| crystal | symmetry | functional | shortest distance from Al to its first shell of neighbours [Å] | longest distance from Al to its first shell of neighbours [Å] |
|---|---|---|---|---|
| Al2 Ga1 N3 | No. 8 | PBE | 1.894 | 1.924 |
| ordered MgIn<sub>0.5</sub>Al<sub>1.5</sub>O<sub>4</sub> | No. 8 | PBEsol | 1.824 | 2.043 |
| Al4 O8 Sn1 | No. 12 | PBEsol | 1.762 | 2.029 |
| ordered In<sub>0.5</sub>Ga<sub>0.5</sub>AlO<sub>3</sub> | No. 8 | PBEsol | 1.766 | 2.041 |